Formula, Space group, System, Functional, Result
V11Ru, C2/m, -, OFR2, density of states within about 0.4 eV of the Fermi energy 1.327 states/eV per atom
In₂AuCa, Cmcm, "(010) slab, 10.8 Å slab", HSE06, electron work function 3.20 eV
Sn₂Pb₂S₃Se, R-3m, -, HISS, theoretical bandgap 0.36 eV
CdHg3Te4, R3m, -, HISS, theoretical bandgap 0.47 eV